[r²SCAN with HSE06 band edges] hexagonal BaZn(BO₃)F (P6̄), B-site vacancy (VB) (remark: further charges may be stable): unpaired-spin count for q = +2 = 1, unpaired-spin count for q = +1 = 0.00, unpaired-spin count for q = 0 = 1, unpaired-spin count for q = -3 = 0.00